Simulation summary

a-In-Ga-O (cation ratio In:Ga = 1:1), Ga atom (bonded to 4 O at 1.81 to 1.93 Å), quenched, defect-free, sample ID 3 | r²SCAN with semicore states (remark: such values missed their lab check; a learned potential made the glass) | nuclear quadrupole coupling constant C_Q of ⁷¹Ga: -20.0 MHz
amorphous Al2O3 with 7.2×10¹⁴ OH/cm², reaction [CH3O3S]* + Mo(CO)6 → [CH3O3S]Mo(CO)5* + CO at a full inhibitor layer of methanesulfonic acid (bound by MeSO3H + OH* → CH3SO3* + H2O; 3.6 per nm²), less one molecule per cell,, surface cell area 1.11 nm² | HSE06-D3(BJ)//r²SCAN+rVV10 (remark: not checked against measurements; one patch of a glass that a learned potential made; the slab has a lower form) | apparent activation energy relative to the separated reactants: 0.69 eV | activation energy from the adsorbed state: 1.44 eV | ΔEr for forming the adsorbed products from the non-interacting reactants: 0.20 eV | net reaction energy with reactants and products at infinite separation: 0.23 eV
substitutional Rh on the Mo site in freestanding 2H-MoSe2 monolayer | hybrid DFT (HSE06) (remark: a hybrid suits the metal reservoir poorly; a lower bound, as the guest's own compounds aren't counted; not checked against measurements) | energy of formation when neutral, molybdenum-rich, taking rhodium from its fcc crystal: 2.82 eV | energy of formation when neutral, selenium-rich, taking rhodium from its fcc crystal: 0.51 eV
pre-reaction complex of the gas-phase insertion RhCl(CO)2 + SiF2 → Rh(SiClF2)(CO)2, singlet state | r²SCAN-D4//ωB97X-D3(BJ) (remark: not checked against measurements) | enthalpy relative to the separated reactants at 298 K: -164.7 kJ mol⁻¹
H loss from CH3CH2CH2* to give CH3CH2CH* and H* on the Si-terminated (210) facet of TiSi (axis convention b < c < a) | rev-vdW-DF2 (remark: not checked against measurements) | energy of reaction with all species adsorbed separately: -0.25 eV
rs-AlN with 25 cation% Ca and 25 cation% Zr, fully relaxed, single Al24Ca12Zr12N48 SQS | DFT-LDA (remark: the same calculation in r2SCAN+rVV10 missed its lab check) | ΔE relative to wurtzite: 13.3 meV per formula unit
low-density amorphous InGaZnO4 (5.24 g/cm³), O atom (bonded to 2 In and 1 Ga; 3.12 Å from the defect) at an O vacancy (charge +2; the missing O was bonded to 2 In and 1 Ga; nearest metals In at 2.4 Å, Ga at 2.5 Å, In at 2.6 Å, Ga at 3.2 Å and In at 3.4 Å) | DFT (r2SCAN) (remark: not checked against measurements; a learned potential made the glass; without the cell's charged background, about 0.2 eV higher per unit of positive charge; with the core hole its sign may differ) | initial-state O 1s binding energy relative to the average for oxygen in the defect-free film: -0.03 eV | initial-state contribution to the O 1s binding energy shift, referenced to the same atom with no defect present: 0.38 eV
monoclinic hafnium oxide, Rh dopant on a Hf site | hybrid DFT (HSE06) | 0–0 transition energy for electron capture starting from charge state 0: 3.90 eV | relaxation energy E_rel (electron capture, initial charge 0): 0.87 eV | avg. phonon energy (e⁻ capture at q = 0): 68 meV | lower bound on the HR factor for electron capture at charge 0: 12.8 | classical ΔEb for nonradiative electron capture at charge 0: 2.65 eV | emission peak energy for radiative electron capture in charge state 0: 3.03 eV
clean tungsten (110) surface, acetylacetone (enol) adsorbed, surface cell area 1.13 nm² | transition-state theory on r²SCAN+rVV10 | activation energy for molecular desorption from the Arrhenius equation at 250 °C: 3.15 eV | base-10 logarithm of the Arrhenius A factor for non-dissociative desorption in s⁻¹ at 250 °C: 20.7 | log10 of the molecular desorption rate constant in s⁻¹ at 150 °C: -16.9 | log10 of the molecular desorption rate constant in s⁻¹ at 250 °C: -9.7 | log10 of the molecular desorption rate constant in s⁻¹ at 350 °C: -4.8 | log10 of the molecular desorption rate constant in s⁻¹ at 450 °C: -1.3
C solute at the Σ5 (210)[001] STGB in bcc Mo, with 1.13 solute atoms per square nanometre | DFT (PBEsol) (remark: the same calculation in r2SCAN missed its lab check) | E_seg at the most stable site (reference: most stable site in bulk Mo, negative = bound): -2.34 eV
monoclinic zirconia, C dopant on a Zr site | r²SCAN with HSE06 band edges (remark: a further charge may be stable) | max. stable charge state q: 0.00 e | lowest stable net charge: -2 e
gaseous In(OiPr)2, name: diisopropoxoindium | PBE0-D3(BJ)//ωB97X-D3(BJ) (remark: not checked against measurements) | vertical IP: 7.63 eV | vertical EA: 1.75 eV | adiabatic EA: 2.48 eV | anion vertical detachment energy: 2.88 eV
an O vacancy near the interface of orthorhombic Hf0.5Zr0.5O2(100) on amorphous SiO2, 0.6 Å into the amorphous SiO2 from interface 1, total charge 0, reaction: among the atoms of the O vacancy + H2, a step that breaks Zr-H, Hf-H and Si-H and forms Zr-H, Hf-H and Si-H | r²SCAN+rVV10 (remark: one path at one site in one model; not checked against measurements) | ΔE = E_final − E_initial: 0.00 eV
β-silicon nitride, vacant Si lattice site, -4 charge state, 1 × 10²⁰ defects per cm³, excluding scattering by free carriers, isotropic average | HSE06 (partly with r²SCAN force constants) + T-matrix and Boltzmann transport (remark: the same calculation in r2SCAN missed its lab check on dopants that give free carriers; the defect's scattering is probably a little low; this method makes the pure crystal's conductivity far too high; a lower structure may have been missed; this charge state may not be the stable one) | lattice thermal conductivity κL at 200 K: 119 W m-1 K-1 | lattice thermal conductivity κL at 400 K: 64.9 W m-1 K-1 | lattice thermal conductivity κL at 600 K: 47.0 W m-1 K-1
the reaction CHOH* → COH* + H* on Si-terminated NbSi2(10-12) | RPBE//rev-vdW-DF2 (remark: not checked against measurements; the surface itself rearranges) | energy of reaction with all species adsorbed separately: -0.11 eV
asymmetric (-7 7 -2)/(-5 5 -6) interface between θ-CuAl2 grains misoriented by 33° | DFT (r2SCAN) (remark: may depend on the cell's size) | r_max of the interstitial voids (to the nearest nucleus): 2.22 Å
gaseous Y(OH)⁺, doublet, cation of: hydroxoyttrium | ωB97X-D3(BJ) | Y-O internuclear distance: 1.899 Å
a-Ga-Zn-O (cation ratio Ga:Zn = 1:1), Ga atom (with a share of the trapped electrons; neighbours O at 1.94, 2.01 and 2.02 Å; nearest metal Zn at 2.72 Å; 1.62 Å from the defect) at an O vacancy (charge 0; the missing O was bonded to 1 Ga and 3 Zn; nearest metals Ga at 1.6 Å, Zn at 1.8 Å, Zn at 2.5 Å, Zn at 2.7 Å and Ga at 3.6 Å) | HSE06 on r²SCAN geometries (remark: such values missed their lab check; a learned potential made the glass) | nuclear quadrupole coupling constant C_Q of ⁷¹Ga: -22.8 MHz | electric-field-gradient (EFG) asymmetry η: 0.36
perovskite polymorph of BaSnO3, (001) film at +3% biaxial strain, space group Fmmm, pseudocubic axes a ≤ b | DFT (PBEsol) (remark: the same calculation in r2SCAN+rVV10 missed its lab check; its symmetry isn't settled; the gap is narrow, which makes responses unsure; r2SCAN+rVV10 missed a lab check of how strain shifts anatase's soft mode) | relative contribution of the soft mode to the lattice dielectric constant along a: 0.34 | soft-mode share of the b-axis lattice permittivity: 0.38 | relative contribution of the soft mode to the lattice dielectric constant along c: 0.46
amorphous In-Ga oxide (In:Ga = 1:2), Ga atom (bonded to 4 O; to 5 O without the defect; 2.19 Å from the defect) at an O vacancy (charge 0; the missing O was bonded to 2 In and 2 Ga; nearest metals Ga at 1.8 Å, In at 1.8 Å, Ga at 2.2 Å, In at 2.8 Å and Ga at 3.5 Å) | DFT (r2SCAN) (remark: not checked against measurements; a learned potential made the glass; includes a lasting rearrangement of the glass; with the core hole its sign may differ) | initial-state Ga 1s binding energy relative to the average for gallium in the defect-free film: -0.28 eV | initial-state contribution to the Ga 1s binding energy shift, referenced to the same atom with no defect present: -0.04 eV
amorphous multicomponent oxide with In, Ga and Zn cations in a mole ratio of 2:1:1, quenched, defect-free, sample ID 2 | LAK ΔSCF on r²SCAN geometries (remark: such values missed their lab check; a learned potential made the glass) | change in mean BE(O 1s) − mean BE(In 3d) vs. crystalline In2O3: 0.04 eV | change in the average O 1s − Ga 2p binding energy difference relative to crystalline β-Ga2O3: -0.29 eV | change in mean BE(O 1s) − mean BE(Zn 2p) vs. crystalline ZnO: -0.46 eV
gas-phase dissociation NiF(acac) → NiF + acac, acac: acetylacetonato | r²SCAN-D4//ωB97X-D3(BJ) (remark: not checked against measurements; an electronic state is unsure) | dissociation energy at 0 K: 4.53 eV
free-standing (011) slab of monoclinic (P21/c) Hf0.5Zr0.5O2 with 5 cation layers, clean surfaces, Hf and Zr occupying alternate lattice planes | r²SCAN+rVV10 (remark: not checked against measurements) | interplanar spacing of cation planes 1 and 2, indexed from the surface with the higher vacuum energy level: 2.050 Å | interplanar spacing of cation planes 2 and 3, indexed from the surface with the higher vacuum energy level: 1.528 Å | interplanar spacing of cation planes 3 and 4, indexed from the surface with the higher vacuum energy level: 2.254 Å | interplanar spacing of cation planes 4 and 5, indexed from the surface with the higher vacuum energy level: 1.288 Å
gaseous HfH(iPr)3, name: hydridotriisopropylhafnium | binary-encounter-Bethe (BEB) theory on Hartree-Fock orbitals with an ωB97M-V threshold (remark: not checked against measurements; Hartree-Fock's electronic state may differ from DFT's) | peak value of the total electron ionisation cross-section Q_ion: 30.0 Å² | electron kinetic energy at the ionisation cross-section peak (E_peak): 72 eV
4-layer stack of H-MoTe2 in AbA BcB CbC BcB stacking, site letters run upward through the stack, cations lowercase and anions uppercase | r²SCAN+rVV10 (remark: not checked against measurements) | layer 1 character of the conduction-band minimum (bottom layer = 1): 15 % | layer 2 character of the conduction-band minimum (bottom layer = 1): 33 % | layer 3 character of the conduction-band minimum (bottom layer = 1): 37 % | layer 4 character of the conduction-band minimum (bottom layer = 1): 15 %
gas-phase reaction Al(CH3)BrCl → AlBr + CH3Cl | optB88-vdW//PBE0-D3(BJ) (remark: not checked against measurements) | heat of reaction, ΔH, at 298 K: 270.0 kJ mol⁻¹
amorphous multicomponent oxide with In, Ga and Zn cations in a mole ratio of 2:1:3, O atom (bonded to 1 In and 3 Zn; 2.72 Å from the defect) at an O vacancy (charge 0; the missing O was bonded to 2 In and 2 Zn; nearest metals Zn at 1.6 Å, In at 1.7 Å, In at 2.4 Å, Zn at 2.4 Å and Zn at 3.7 Å) | DFT (r2SCAN) (remark: not checked against measurements; a learned potential made the glass; with the core hole its sign may differ) | initial-state O 1s binding energy relative to the average for oxygen in the defect-free film: 0.27 eV | initial-state contribution to the O 1s binding energy shift, referenced to the same atom with no defect present: 0.13 eV
CH3NNH/Pt(111) | detailed balance with unit sticking on rev-vdW-DF2 (remark: this method missed its lab check on binding energies) | log10(kd/s⁻¹) for desorption at 200 °C: 0.3 | log10(kd/s⁻¹) for desorption at 300 °C: 3.2 | log10(kd/s⁻¹) for desorption at 400 °C: 5.2
tetragonal (P42/nmc) Hf0.5Zr0.5O2:Sc with Sc at a cation-site fraction of 12.5% and compensating V_O at an O-site fraction of 3.12%, fully relaxed, single Hf14Zr14Sc4O62 SQS | hybrid DFT (HSE06) (remark: not checked against measurements) | tr(ε∞)/3: 4.52
Ir(111), with a quarter layer of O in fcc hollows (2×2), C atom (in CO; bonded to O, and to Ir of the surface) of reacted CoCp(CO)2 (split into C6H5CoO (on Ir) and CO (on Ir)), coverage 0.98 per nm² | PBEsol ΔSCF on r²SCAN+rVV10 geometries (remark: not checked against measurements; other products may be lower) | ΔBE(C 1s) vs. C bonded to O and Co in CpCo(CO)2(g), adsorbate-free work function added: -0.93 eV
polar Pca2₁ Hf0.5Zr0.5O2 containing Ga on 6.25% of cation sites together with compensating O-site vacancies on 1.56% of O sites, polar-phase (111) in-plane lattice, ε∥ = +3%, this phase in its lowest-energy epitaxial orientation, single quasirandom Hf15Zr15Ga2O63 supercell | r²SCAN+rVV10 (remark: the best-oriented polar phase is strongly distorted) | Ga effective coordination number: 5.1 | mean bond length around Ga: 1.976 Å | Hf effective coordination number: 6.4 | mean bond length around Hf: 2.134 Å | Zr effective coordination number: 6.3 | mean bond length around Zr: 2.140 Å
Si(001)-(2×1)-H surface with the in-plane lattice strained −1.5% from its unstrained value, reaction SiCl2(g) + H* → SiHCl2* (insertion in a surface bond) at a surface Si atom, 2.29 nm² supercell | transition-state theory on RPBE//r²SCAN+rVV10 (remark: not checked against measurements) | base-10 logarithm of the per-site rate (s⁻¹, per free site) of barrier crossing from the gas at 1 Torr and 400 °C: -4.9 | base-10 logarithm of the per-site rate (s⁻¹, per free site) of barrier crossing from the gas at 1 Torr and 600 °C: -3.4 | base-10 logarithm of the per-site rate (s⁻¹, per free site) of barrier crossing from the gas at 1 Torr and 800 °C: -2.4 | base-10 logarithm of the per-site rate (s⁻¹, per free site) of barrier crossing from the gas at 1 Torr and 1000 °C: -1.7